## Al$_{6}$Cu$_{6}$La (Immm)
DFT (r2SCAN) results
average interband ε₂ between 800 and 2500 nm: 33

## InAu$_{6}$Y (Pmm2)
DFT (r2SCAN) results
average interband ε₂ between 800 and 2500 nm: 50

## ZnAuAgHf (F$\bar{4}$3m)
DFT (r2SCAN) results
average interband ε₂ between 800 and 2500 nm: 28

## Pt3Cu5 (Cmmm)
DFT (r2SCAN) results
average interband ε₂ between 800 and 2500 nm: 34

## Au8In2Al3 (Cmmm)
DFT (r2SCAN) results
average interband ε₂ between 800 and 2500 nm: 60

## PdNi$_{4}$Y$_{2}$As$_{3}$ (P$\bar{4}$m2)
DFT (r2SCAN) results
average interband ε₂ between 800 and 2500 nm: 33

## TiHfSbP (P6$_{3}$mc)
DFT (r2SCAN) results
average interband ε₂ between 800 and 2500 nm: 34

## Al$_{3}$InZn$_{4}$Ca$_{2}$ (P$\bar{4}$m2)
DFT (r2SCAN) results
average interband ε₂ between 800 and 2500 nm: 16

## Au$_{5}$Hf (C2/m)
DFT (r2SCAN) results
average interband ε₂ between 800 and 2500 nm: 27

## Ga$_{2}$La$_{3}$Ge$_{3}$ (I4cm)
DFT (r2SCAN) results
average interband ε₂ between 800 and 2500 nm: 34

## ScAu3Al7 (R-3c)
DFT (r2SCAN) results
average interband ε₂ between 800 and 2500 nm: 27

## Nb4InSiC2 (P-6m2)
DFT (r2SCAN) results
average interband ε₂ between 800 and 2500 nm: 38